DFT results

With ωB97X-D3(BJ), we obtain for the gas-phase oxidative addition PtCl2(CO) + Cl2 → PtCl4(CO) a Hirshfeld partial charge on the Pt atom of the first reactant of 0.41 e, a Cl–Cl distance of the second reactant's reacting bond of 1.98 Å, a bond order (Mayer) of the second reactant's Cl-Cl bond involved in the reaction of 1.10 and a Hirshfeld charge of the reacting Cl atom in the second reactant of 0 e.